First-principles data

Crystal	Symmetry	Case	Theory	Theoretical band gap [eV]	experiment
KInF3	R-3	-	LDA	2.93	-
weberite-type La3NbO7	Pnma	+1.2% equibiaxial strain in (100)	HSE	4.51	unstrained La3NbO7 (phase not stated): band gap 3.9 eV (powder)
PbBeZn2S4	P3m1	fixed PbBeZn2Se4 cell	HSE	1.01	-
Ti5Al4	P6_3/mcm	-	GGA-PBEsol	0.00	-
LiRhSe2	R-3m	-	PBEsol+DMFT	0.93	-
LiAgSi2	P-6m2	-	GGA-PBEsol	0.00	-
Zn2HgTe3	P1	-	HSE	0.67	-
ordered AgTlS1.5Te0.25Se0.25	P1	under uniaxial strain of +3.6% in the [001] direction	HSE	0.28	-
In2AlSe4	P-421m	-	MS-PBEl	0.00	-
V3PO7	R3m	ferromagnetic alignment	HSE	2.81	-
W2Se3I2Br2	P1	-	LDA	0.00	-
Rb4ZnCdPbSn	Cm	-	r²SCANh	0.81	-
WFe2Ni	P4/mmm	-	PBEsol+DMFT	0.00	-
Na4UO5	I4/m	under uniaxial strain of +0.75% in the [001] direction	HSE	4.11	-
Y2ScNi9	R-3m	at 3 GPa	PBEsol+DMFT	0.00	-
PbMn2F6	P-31m	-	DSH	7.19	-
SnClI	Pnma	under uniaxial strain of +1% in the [010] direction	LDA	2.21	-
Lu3PBi2	P-3m1	-0.75% biaxial strain in the (0001) plane	vdW-DF-cx	0.00	-
BaPbI	R-3m	-	HSE06+D3(BJ)	0.00	-
HfTaO4	P-42_1m	-	TPSS	0.00	-
MgNi6Ga	P4/mmm	-	HSE	0.00	-
Fe2CoNiGe8	Immm	(010) in-plane biaxial strain of +1.6%, no out-of-plane cell relaxation	HSE	0.00	-
H2Ca2O3	P-3m1	under uniaxial strain of -0.8% in the [11-20] direction	HSE	5.68	-
CaSn2Te3	P-3m1	(0001) in-plane biaxial strain of +2%, no out-of-plane cell relaxation	HSE	1.01	-